DFT results

RPBE//r2SCAN+rVV10 run on initially unpassivated silicon (111), 2×2 adatom model with rest atoms, after adsorbing 5.2 bromine atoms per nm², 1.53 nm² supercell (remark: a rebuilt layer, which a real surface needn't reach; r2SCAN+rVV10 missed its lab check on level shifts) finished: change in vacuum level on surface modification, aligned to the potential in the slab interior = 0.44 eV
r2SCAN+rVV10 run on lone vanadium adatom on suspended monolayer 1H-WS2 with one oxygen dopant replacing an S atom of the upper face, as adsorbed, incident from above finished: V Bader charge = 1.18 e, local magnetic moment on the V atom from Hirshfeld partitioning = 2.61 Bohr magnetons, total magnetization = 3 Bohr magnetons, shortest V-O distance = 1.83 Å, shortest V-S distance = 2.41 Å, shortest V-W distance = 2.64 Å
r2SCAN run on wurtzite gallium nitride, nearest-neighbor Sc(Ga)–B(Ga) pair, charge 0, Cs symmetry, local vibrational mode: the 2nd highest of 6 (remark: may lie within the host's longitudinal optical band) finished: ω_harm = 772 1/cm, ω_harm (defect B: ¹¹B → ¹⁰B) = 789 1/cm, harmonic frequency ω with nitrogen-15 substituted for one nitrogen-14 atom at a distance of 1.61 Å from the defect's boron = 768 1/cm
r2SCAN+rVV10 run on a shorted capacitor of polar (Pca21) Hf0.5Zr0.5O2 (001) between N-ended TiN(111) electrodes, 8 cation planes thick, ordered alloy, rock-salt TiN strained to fit the film, abrupt single-domain model, polarization counted from cubic fluorite, with 1/2 H added for each outermost cation at its top interface, polarized away from the top interface, planes counted from the interface that the polarization points away from (remark: not checked against measurements; an electrode reconstructed) finished: layer-averaged cation Bader charge (cation layer 1) = 2.63 e, layer-averaged cation Bader charge (cation layer 2) = 2.66 e, layer-averaged cation Bader charge (cation layer 3) = 2.66 e, layer-averaged cation Bader charge (cation layer 4) = 2.66 e, layer-averaged cation Bader charge (cation layer 5) = 2.67 e, layer-averaged cation Bader charge (cation layer 6) = 2.67 e